Crystal; Symmetry; Case; Functional; Result
hcp Ni; P6_3/mmc; substitutional aluminum dopant (Al_Ni), 1 in 36; r2SCAN; "a-axis lattice constant 2.450 Å; lattice parameter c 4.065 Å; average distance from the impurity site to the 12 nearest atoms 2.471 Å; relative change in mean atomic volume 0.380 %"
L12 Pd3Ti; -; platinum incorporated on the palladium sublattice (Pt_Pd), 2.08% Pt; r2SCAN; "a-axis lattice constant 3.894 Å; average distance from the impurity site to the 12 nearest atoms 2.753 Å; relative change in mean atomic volume 0.054 %"
cubic In7Mg; Fm-3m; -; r2SCAN; a-axis lattice constant 9.317 Å
hexagonal Ag2Ba2AsSb; P-6m2; germanium incorporated on the arsenic sublattice (Ge_As), 1 in 4; r2SCAN; "a-axis lattice constant 4.734 Å; lattice parameter c 9.298 Å; average distance from the impurity site to the 3 nearest atoms 2.661 Å; relative change in mean atomic volume 0.701 %"
hexagonal SnAlNb4C2; P-6m2; -; r2SCAN; "a-axis lattice constant 3.177 Å; lattice parameter c 13.92 Å"
tetragonal Ag3Au12Cr; P4/mmm; copper incorporated on the silver sublattice (Cu_Ag) (site 2 of 2), 1 in 6; PBEsol; "a-axis lattice constant 4.104 Å; lattice parameter c 15.80 Å; average distance from the impurity site to the 12 nearest atoms 2.836 Å; relative change in mean atomic volume -0.849 %"
monoclinic Mo4P3As5; Cm; -; r2SCAN; "a-axis lattice constant 8.870 Å; cell length b 3.263 Å; lattice parameter c 13.39 Å"
AuCu3Sn2Bi2; P3m1; -; r2SCAN; "a-axis lattice constant 4.319 Å; lattice parameter c 10.44 Å; mass density 10.27 g/cm³; average nearest-neighbor distance 2.651 Å; shortest nearest-neighbor distance 2.437 Å"
Ga2Al3P5; Cm; -; r2SCAN; "a-axis lattice constant 6.694 Å; cell length b 3.865 Å; lattice parameter c 15.92 Å"
trigonal CrMo2WN4; P3m1; carbon incorporated on the nitrogen sublattice (C_N) (site 5 of 8), 4.17% C; r2SCAN; "a-axis lattice constant 2.815 Å; lattice parameter c 22.31 Å; average distance from the impurity site to the 6 nearest atoms 2.031 Å; relative change in mean atomic volume 0.083 %"
monoclinic Sn4MgTe5; C2/m; indium incorporated on the tin sublattice (In_Sn) (site 2 of 2), 1 in 12; PBEsol; "a-axis lattice constant 7.604 Å; cell length b 4.395 Å; lattice parameter c 18.16 Å; average distance from the impurity site to the 6 nearest atoms 3.137 Å; relative change in mean atomic volume -0.285 %"
cubic FeSrO3; -; nickel incorporated on the iron sublattice (Ni_Fe), 1 in 8; r2SCAN; "a-axis lattice constant 3.819 Å; average distance from the impurity site to the 6 nearest atoms 1.984 Å; relative change in mean atomic volume -0.645 %"
orthorhombic PtTiSi; Pnma; manganese incorporated on the platinum sublattice (Mn_Pt), 1 in 8; r2SCAN; "a-axis lattice constant 6.330 Å; cell length b 3.789 Å; lattice parameter c 7.359 Å; average distance from the impurity site to the 12 nearest atoms 2.724 Å; relative change in mean atomic volume -0.481 %"
orthorhombic CoAsS; Pmn2_1; selenium incorporated on the sulfur sublattice (Se_S), 1 in 8; r2SCAN; "a-axis lattice constant 3.480 Å; cell length b 4.606 Å; lattice parameter c 5.569 Å; average distance from the impurity site to the 4 nearest atoms 2.357 Å; relative change in mean atomic volume 1.256 %"
Ca2SbAt; R-3m; -; r2SCAN; "a-axis lattice constant 4.670 Å; lattice parameter c 23.09 Å"
tetragonal Pd2BaSb2; P4/nmm; arsenic incorporated on the antimony sublattice (As_Sb) (4-fold site), 1 in 12; r2SCAN; "a-axis lattice constant 4.760 Å; lattice parameter c 10.71 Å; average distance from the impurity site to the 4 nearest atoms 2.630 Å; relative change in mean atomic volume -1.093 %"